{"formula": "GaAl3P4", "sg": "P-43m", "case": "I on P's site, an ordered alloy", "xc": "r2SCAN meta-GGA", "I–Al nearest-neighbour bond length for charge +2 [angstrom]": 2.75, "I displacement from the ideal lattice site, charge state +2 [angstrom]": 0.01, "I–Al nearest-neighbour bond length for charge 0 [angstrom]": 2.70, "I displacement from the ideal lattice site, charge state 0 [angstrom]": 0.06}
{"formula": "the reaction CF2CCHC(CF2)OH* → CF2CCHC(CF2)O* + H* on Al/Cu-terminated θ-CuAl2(101)", "xc": "rev-vdW-DF2", "d_TS(O-H), breaking bond [angstrom]": 1.36, "transition-state imaginary-mode wavenumber with immobile slab atoms, sign dropped [cm-1]": 1072, "net QTAIM charge on the adsorbate in the transition state [e]": -1.94, "ZPE correction to the forward barrier [eV]": -0.20}
{"formula": "hydroxyl-covered monoclinic HfO₂(001) with a bridging OH density of 7.6 × 10¹⁴ cm⁻²", "case": "N atom (in C8H26N4Zr; bonded to H, 2 C and Zr; donating an H bond to O; one of 2 alike) of reacted Zr(NMe2)4 (turned into C8H26N4Zr (with H2 from the slab, on O)), adsorbate coverage of 0.95 per nm²", "xc": "r2SCAN+rVV10", "remark": "other products may be lower", "r(N-H) [angstrom]": 1.04, "r(N-C) [angstrom]": 1.47, "r(N-Zr) [angstrom]": 2.39, "H···O hydrogen-bond length (as donor) [angstrom]": 1.75, "height above the topmost non-hydrogen atom of the adsorbate-free surface [angstrom]": 2.0}
{"formula": "gaseous Cr(CO)5(OH2)", "case": "name: aquapentacarbonylchromium", "xc": "ωB97M-V without VV10//ωB97X-D3(BJ)", "remark": "not checked against measurements", "isotropic static electronic polarizability [Å3]": 17.7}
{"formula": "otherwise clean Si(001)-2×1", "case": "reaction CH3* → CH2* + H* (decomposition of an adsorbed fragment; the group's H moves to a surface Si atom that is bonded to its site, and its C atom bonds to a surface Si atom that is bonded to its site) at neighbouring atoms of two dimers in one row (Si-CH3 and Si-H), 2.36 nm² cell", "xc": "HSE06-D3(BJ)//r2SCAN+rVV10", "remark": "r2SCAN+rVV10 missed its lab check on barriers; a state with two lone dangling bonds may have a lower, spin-polarized form", "activation energy E_a [eV]": 2.04, "reverse barrier [eV]": 1.80}
{"formula": "α-quartz SiO2", "sg": "P3221", "case": "interstitial H next to interstitial O, net spin 1 μB at charge 0 and 0 μB at charge -1, in a metastable form at charge -1", "xc": "HSE06 + one-dimensional multiphonon theory", "remark": "from an extrapolated curve; other routes probably dominate; depends on where the coupling is taken; such values missed their lab check badly, and real capture can be far faster", "direct multiphonon-emission cross section for valence-band hole capture at 300 K, q = -1 [cm²]": 2.5e-15, "direct multiphonon-emission cross section for valence-band hole capture at 150 K, q = -1 [cm²]": 2.5e-15, "nonradiative hole capture coefficient at 300 K, direct multiphonon emission, for a centre initially in charge state -1 [cm³/s]": 1.4e-08, "activation energy of the hole capture cross section near 300 K for charge state -1 [eV]": 0.01}
{"formula": "Pb₂ZrTiO₆", "sg": "R3m", "case": "Rh substitutional on Ti (RhTi)", "xc": "r2SCAN meta-GGA", "remark": "the spin is unsure", "on-site magnetic moment of Rh in the +1 charge state, integrated over the PAW sphere [μB]": 1.05, "on-site magnetic moment of Rh in the 0 charge state, integrated over the PAW sphere [μB]": 0.64}
{"formula": "TiAlN₂", "sg": "I4₁/amd", "case": "Fe interstitial defect (Feᵢ), alloy with an ordered atomic arrangement", "xc": "r2SCAN meta-GGA", "Bader charge on Fe [e]": -0.31, "μ(Fe) [μB]": 1.06, "Ω_rel [Å3]": 18.7, "nearest Fe–N separation [angstrom]": 1.83, "nearest Fe–Al separation [angstrom]": 2.10, "nearest Fe–Ti separation [angstrom]": 2.25}
{"formula": "zinc blende AlN co-doped with 4.17% Li and 8.33% Hf on the cation sites", "case": "fully relaxed Al₄₂Hf₄Li₂N₄₈ supercell, one special quasi-random structure", "xc": "HSE06 on r2SCAN+rVV10 geometries", "remark": "not checked against measurements", "total energy difference with respect to the wurtzite phase [meV per formula unit]": 94.6}
{"formula": "Ge", "sg": "Fd3̄m", "case": "(100) cleavage, fracture between adjacent planes of atoms initially 1.42 Å apart", "xc": "r2SCAN meta-GGA", "tensile stress across the cleavage plane when rigidly opened by 1.4 Å [GPa]": 13.4, "tensile stress across the cleavage plane when rigidly opened by 1.9 Å [GPa]": 6.80, "tensile stress across the cleavage plane when rigidly opened by 2.6 Å [GPa]": 2.52, "tensile stress across the cleavage plane when rigidly opened by 3.6 Å [GPa]": 0.58}
{"formula": "hydroxylated rutile SnO₂(110) with 4.7 terminal and 4.7 bridging OH groups per nm²", "case": "reaction O-Ga(NMe2)2* + H2O → O-Ga(NMe2)(OH)* + HNMe2 (co-reactant's ligand exchange; following O-H* + Ga(NMe2)3 → O-Ga(NMe2)2* + HNMe2; the grafted Ga is bonded to one O and one OH of the surface), lateral cell area of 1.29 nm²", "xc": "r2SCAN+rVV10", "remark": "sensitive to the slab's thickness; the reference surface relaxed to a lower form; the starting surface has a lower form; the surface rearranged as it relaxed", "Bader charge on the reacting Ga atom in the transition state [e]": 1.80, "Bader charge on the reacting N atom in the transition state [e]": -1.21}
{"formula": "w-AlN", "case": "O–Zr complex (ON–ZrAl), charge +1, spin 1/2, about Cs symmetry, nucleus: Al with 4 N at 1.86 to 1.90 Å, 3.19 Å from the atom with the most spin, mean of 2 alike", "xc": "HSE06 hybrid DFT", "remark": "the isotropic part lacks core polarization", "a_iso(²⁷Al) [MHz]": 15.1, "²⁷Al anisotropic hyperfine constant b (A∥ = a + 2b) [MHz]": 1.18}
{"formula": "Co", "sg": "Fm-3m", "case": "adsorbed atomic H on the (111) surface, unreconstructed, with the B step (close-packed, with a triangular microfacet), on the vicinal (332) surface with terraces 11.3 Å wide, one H per 7.3 Å of step, with H in the terrace's middle, in an fcc hollow, bonded to 3 Co of the terrace", "xc": "DFT (PBEsol)", "remark": "converged only to about 0.04 eV", "ΔΦ relative to the clean surface [eV]": -0.01}
{"formula": "amorphous indium-zinc oxide (2:1 In:Zn)", "case": "O atom (of a hydroxyl; neighbours In at 2.21 Å (which has 6 O), In at 2.30 Å (5 O), In at 2.37 Å (6 O); H at 0.970 Å; 0.97 Å from the defect) at interstitial H (charge +1; as a hydroxyl; nearest metals In at 2.6 Å, In at 2.6 Å, In at 2.9 Å, In at 3.4 Å and In at 3.5 Å)", "xc": "r2SCAN with half a core hole", "remark": "such values missed their lab check; a learned potential made the glass", "E_onset(with defect) − E_onset(without defect) for the same atom's O K-edge absorption [eV]": 2.38, "ΔE_centroid (O K-edge XAS, relative to the same atom without the defect) [eV]": 1.45}
{"formula": "the reaction Mo(NH)I3* → Mo(HI)NI2* on Mo/N-terminated β-Mo2N(001)", "xc": "harmonic transition-state theory on optB88-vdW//rev-vdW-DF2", "remark": "the same calculation in rev-vdW-DF2 missed its lab check on barriers; only an estimate, as no saddle converged", "log10(k_−1/s⁻¹), reverse step, T = 300 °C": 8.7}
{"formula": "rearranged form of amorphous Al2O3 with F", "case": "one impact of a neutral 25 eV Ar atom, incident along the normal, aimed at a point 0.1 Å from the middle of the widest gap between the top atoms, on a line that passes 0.39 Å from Al 1.4 Å below the top and 1.55 Å from O 0.9 Å below the top, slab at 0 K, at the moment of the greatest force on the projectile", "xc": "r2SCAN+rVV10 on r2SCAN geometries", "remark": "not checked against measurements; one trajectory, not a mean; a learned potential made the glass", "potential energy U, with U = 0 for the slab at rest and the projectile infinitely far away [eV]": 13.37}
{"formula": "O vacancy close to the SiO₂/Si₀.₂₅Ge₀.₇₅(001) interface, with unstrained Si₀.₂₅Ge₀.₇₅", "case": "0.1 Å into the Si0.25Ge0.75 from interface 1, total charge 0, reaction: Si-Si + HF → Si-F + H-Si", "xc": "r2SCAN+rVV10 + transition-state theory with a kT/h prefactor", "remark": "one path at one site in one model; an end point may not be fully relaxed; the path dips below its end; not checked against measurements", "log10 k_r (s⁻¹, ZPE-corrected, T = 125 °C)": -7.7, "log10 k_r (s⁻¹, ZPE-corrected, T = 400 °C)": 1.0}
{"formula": "amorphous In-Ga-Zn oxide (In:Ga:Zn = 1:4:1)", "case": "O atom (bonded to 3 Ga; 2.67 Å from the defect) at an O vacancy holding two H (charge +2; as one H on metal and a hydroxyl; the missing O was bonded to 2 Ga and 1 Zn; nearest metals Ga at 1.8 Å, Ga at 1.9 Å, Zn at 2.6 Å, Ga at 2.9 Å and Ga at 3.7 Å)", "xc": "LAK on r2SCAN geometries", "remark": "such values missed their lab check; a learned potential made the glass", "¹⁷O NMR quadrupolar coupling parameter C_Q [MHz]": 5.67}
{"formula": "bare diamond(100), with symmetric dimers (2×1)", "case": "O atom (bonded to C, and to C of the surface; accepting an H bond from O) of intact adsorbed acetylacetone (enol), coverage 0.99 per nm²", "xc": "HSE06 ΔSCF on r2SCAN+rVV10 geometries", "remark": "at best metastable, as a reacted form is lower", "E_B(O 1s) (adsorbate-free surface E_vac = 0, calibrated to one experimental line) [eV]": 537.98}
{"formula": "gaseous CoCp(PMe3)", "case": "name: (cyclopentadienyl)(trimethylphosphine)cobalt", "xc": "B2GP-PLYP-D3(BJ)//ωB97X-D3(BJ)", "remark": "not checked against measurements; spin-contaminated; an electronic state is unsure; more diffuse functions might bind the anion more; the ion is at best metastable", "vertical electron detachment energy of the anion [eV]": -0.29}
{"formula": "Zn_5 cluster on monolayer MoTe₂", "case": "unreacted adsorbed state", "xc": "DFT (PBEsol)", "remark": "the same calculation in r2SCAN+rVV10 missed its lab check", "energy difference between heaped or upright and flat-lying structures (former minus latter) [eV]": 0.19}
{"formula": "RuO₂", "sg": "P4₂/mnm", "case": "Clᵢ migration, stable site: Cl on an O site with the O kicked out, topmost saddle for [001] hopping, Cl surrounded by 5 O and 3 Ru, host O pushed off-site", "xc": "r2SCAN meta-GGA", "remark": "run without spin, though r2SCAN would give the crystal moments", "nearest Cl–O separation [angstrom]": 2.02, "nearest Cl–Ru separation [angstrom]": 2.27, "distance from Cl to the nearest ideal O lattice site (vacant) [angstrom]": 1.24, "jump length λ of the chlorine atom [angstrom]": 0.91}
{"formula": "superlattice of alternating (110) layers of perovskite SrTiO₃ and SrZrO₃", "case": "2/2 period, free-standing, monoclinic Pc, a_pc ≤ b_pc", "xc": "DFT (PBEsol)", "remark": "not checked against measurements", "unit cell parameter a [angstrom]": 3.985, "unit-cell edge length b [angstrom]": 3.985, "lattice parameter c [angstrom]": 4.040, "V/f.u. [Å3]": 64.16, "average cation–anion–cation bond angle between linked octahedra [degrees]": 160.7}
{"formula": "bixbyite In2O3", "sg": "Ia-3", "case": "Ti on In's site next to a vacancy of O, on the In site with 6 O neighbours at a mean 2.19 Å, net spin 1 μB at charge +2 and 0 μB at charge +1, in a metastable form at charge +1", "xc": "DD-r2SCAN", "remark": "a lower state was found; one charge is never the lowest (negative U); the pair isn't bound at some charges", "offset ΔQ of the potential energy curve minima for charge states +2 and +1 [amu^½ Å]": 3.24, "peak atomic displacement for the +2/+1 charge-state pair [angstrom]": 0.19}
{"formula": "the reaction Ir(C2H4)2(acac)* → Ir(C2H4)2* + acac* on Ir(111) precovered with 2.5 acac per nm²", "case": "1.61 nm² cell, acac: acetylacetonate", "xc": "harmonic transition-state theory on RPBE//rev-vdW-DF2", "remark": "the barrier may be far too high, as the path may not begin at the reactant's lowest pose; may be too fast, as any rise to the separated fragments isn't counted", "log10 of the reactive uptake coefficient at 300 °C, excluding site blocking by the layer": -50.2}
{"formula": "amorphous gallium-zinc oxide (2:1 Ga:Zn)", "case": "O atom (bonded to 3 Ga and 1 Zn; 2.91 Å from the defect) at interstitial H (charge -1; as a hydroxyl; nearest metals Ga at 2.4 Å, Ga at 2.6 Å, Ga at 2.8 Å, Ga at 2.9 Å and Ga at 3.1 Å)", "xc": "r2SCAN meta-GGA", "remark": "such values missed their lab check; a learned potential made the glass; metals trap two of the electrons", "¹⁷O NMR quadrupolar coupling parameter C_Q [MHz]": 5.05, "quadrupolar asymmetry": 0.56}
{"formula": "MoN", "sg": "Pnma", "case": "Fᵢ migration, highest saddle point on the [010] migration path, F adjacent to 2 Mo and 2 N", "xc": "r2SCAN meta-GGA", "lower F vibrational frequency ħω normal to the jump path in a rigid host lattice [meV]": 57, "ħω of F (stiffer of two modes perpendicular to the path, fixed host) [meV]": 96}
{"formula": "the aqueous oxidation of the Ge-H bond of GeH2(SiH3)-H (a cluster model of SiGe) by peracetic acid with HF", "case": "3 further explicit waters, etchant at 1 mol/L, its parts already together, one-step oxidation", "xc": "ωB97M-V/SMD//B3LYP-D4", "remark": "this method missed its lab check", "Gibbs energy change ΔG for forming the prereaction complex from the separated reactants at 25 °C [kJ/mol]": 26.1, "Gibbs free energy change from the separated reactants to the product complex at 25 °C [kJ/mol]": -347.2}
{"formula": "amorphous In-Ga-Zn oxide (In:Ga:Zn = 2:1:2)", "case": "Zn atom (with a share of the trapped electrons; neighbours O at 2.05, 2.07 and 2.13 Å; nearest metal Ga at 2.46 Å; 1.16 Å from the defect) at an O vacancy (charge 0; the missing O was bonded to 1 Ga and 3 Zn; nearest metals Zn at 1.2 Å, Ga at 1.9 Å, Zn at 2.3 Å, Zn at 2.6 Å and Zn at 3.6 Å)", "xc": "r2SCAN ΔSCF", "remark": "not checked against measurements; a learned potential made the glass", "E_B(Zn 2p) − ⟨E_B(Zn 2p, defect-free film)⟩ [eV]": 0.29}
{"formula": "intermediate of the gas-phase protolysis SiH(N(CH3)2)3 + HI → SiHI(N(CH3)2)2 + HN(CH3)2", "case": "S = 0, reacting bonds present: only the original Si-N and the newly formed H-N", "xc": "ωB97M-V//ωB97X-D3(BJ)", "remark": "not checked against measurements", "enthalpy minus the summed enthalpies of the isolated reactants, all at 298 K [kJ/mol]": -62.6}
{"formula": "proton bound to O at the head-to-tail 90° domain wall on (101) in tetragonal PbTiO3", "case": "one defect per 89 Å² of domain wall, in charge state +1, at reduced coordinates (0, 0.5, 0.5) of the nonpolar parent cell", "xc": "r2SCAN+rVV10", "remark": "not checked against measurements; the periodic cell distorts the wall's potential step; uncorrected for its images' field, which can attract the wall", "defect–domain-wall binding energy (positive = attractive) [eV]": 0.089, "magnitude of ΔE between the domains on either side of the wall [eV]": 0.028}
{"formula": "gas-phase dissociative ionization e⁻ + B(SMe)3 → B(SMe)2 + SMe⁺ (rearranged) + 2 e⁻", "xc": "ωB97M-V//ωB97X-D3(BJ)", "remark": "not checked against measurements", "thermochemical onset at 0 K [eV]": 12.13}